First-principles data

Formula, Space group, System, Functional, ¹³C hyperfine A-tensor eigenvalue closest to zero [MHz], Intermediate-magnitude principal value of the ¹³C hyperfine tensor [MHz], ¹³C hyperfine principal value Azz (largest in magnitude) [MHz], Core spin-polarisation contribution to the ¹³C Fermi contact term [MHz]
C, Fd-3m, "O on C's site, charge -1, spin 1/2, about Cs symmetry, nucleus: C with 4 C at 1.54 to 1.55 Å, 2.51 Å from the atom with the most spin, mean of 2 alike", HSE06, 15.9, 16.1, 20.4, -0.78
4H-SiC, P63mc, "As on Si's site next to O on C's site, 4H polytype, charge +2, spin 1/2, on the hexagonal site of C and the quasi-cubic site of Si, about Cs symmetry, nucleus: C with 3 Si at 1.89 to 1.91 Å and 1 As at 1.90 Å, 1.9 Å from the atom with the most spin, mean of 2 alike", HSE06, 0.92, 1.50, 24.9, -7.41